Computed values

Q: What does r2SCAN+rVV10 on r2SCAN geometries give for cleavage fracture on a (0001) plane decorated with Cu_Ru substitutional defects in Ru in P6_3/mmc, no. 194 (7.9 Cu atoms/nm² (1 per 2 primitive surface cells), charge-neutral supercell, cleaved between atomic layers 2.13 Å apart) (remark: not checked against measurements; r2SCAN probably overstates the clean faces' magnetism)?
A: The change in unrelaxed cleavage energy per Cu atom with respect to the pristine crystal is -0.92 eV, the critical stress σc for rigid cleavage, estimated at the r²SCAN peak-stress opening is 35.2 GPa and the peak traction change Δσ_max/σ_max,0 relative to the pure crystal (estimated at the r²SCAN peak opening) is -16.3 %.